DFT results

Zr$_{2}$TiNbC$_{2}$Si$_{2}$ (space group Pmm2), biaxial ε$_{∥}$ = +1.6%, (010) plane by GGA-PBEsol => density of states within about 0.2 eV of the Fermi level 0.561 states/eV per atom, energy relative to the unstrained cell 7.230 meV/atom, mean in-plane stress, positive in tension 4.701 GPa
iron(II) metasilicate (space group C2/c), collinear AFM, moments changing sign from one (001) plane to the next by revTPSS => net moment 0.0 μB per atom
InGa$_{3}$Al$_{2}$P$_{6}$ (space group Pm), +1.5% [010] uniaxial strain by SevenNet-l3i5 (machine-learned potential) => volume 22 Å³ per atom
Cd$_{2}$ZnS$_{2}$Se (space group P3m1) by GGA-PBE => energy of formation -0.6 eV per atom
KLi7Mn2O6 (space group C2/m) by r²SCAN => theoretical gap between filled and empty bands at the mesh's k-points, which can be wider than the band gap (0 if under 0.1 eV) 0.75 eV
Cd$_{6}$Te$_{5}$Se (space group P31m), biaxial ε$_{∥}$ = +2.4%, (0001) plane by HSE06@PBE => theoretical band gap 1.1 eV
Ga$_{3}$PAsSb (space group Imm2) by r²SCAN => volume 24 Å³ per atom
Ag$_{2}$Ga$_{2}$Se$_{3}$Te (space group P3m1) by PBE+D3(BJ) (remark: without LO-TO splitting) => top optical phonon 254 cm⁻¹